First-principles data

When a C₃≡Si• centre near the nitrided SiO2/4H-SiC interfaces on the polar faces (0.7 Å into the 4H-SiC from interface 1, the Si face, (0001), of 4H-SiC against nitrided SiO2, total charge 0, reaction: Si• + H2O → Si-OH + H) is calculated with LC-ωPBE (remark: one path at one site in one model; the bonds that change differ from those named; not checked against measurements), the relative energy of the initial state (zero: separated neutral dangling bond and H2O gas molecule) is 0.13 eV, the energy of the transition state with respect to the neutral dangling bond plus free H2O is 1.19 eV and the final-state energy relative to the isolated neutral dangling bond and gas-phase H2O is -0.03 eV.
We ran r2SCAN on trivalent Si center back-bonded to two Si atoms and one O atom near the Si(001)/SiO2 interface (1.2 Å into the Si from interface 1, total charge 0, reaction: Si• + H2O → Si-OH + H) (remark: one path at one site in one model; the released atom ends up bonded, not free; an end point may not be fully relaxed; the path dips below its start; not checked against measurements) and found that its relative energy of the initial state (zero: separated neutral dangling bond and H2O gas molecule) is -0.32 eV.